Calculated properties

According to r²SCAN+rVV10//rev-vdW-DF2, MoBr* → Mo* + Br* on Mo(111) (remark: this method puts whole depositions too far uphill) has a ΔEr (each adsorbed species calculated separately) of 0.02 eV. At the HSE06 ΔSCF on r²SCAN geometries level, aluminum at the silicon position complexed with phosphorus at the silicon position in sinoite (disilicon dinitride oxide) (charge 0, atom: O with 1 P at 1.52 Å and 1 Al at 1.77 Å, 1.5 Å from the defect) (remark: such values missed their lab check) shows an O 1s XPS chemical shift relative to the defect-free host of 0.38 eV.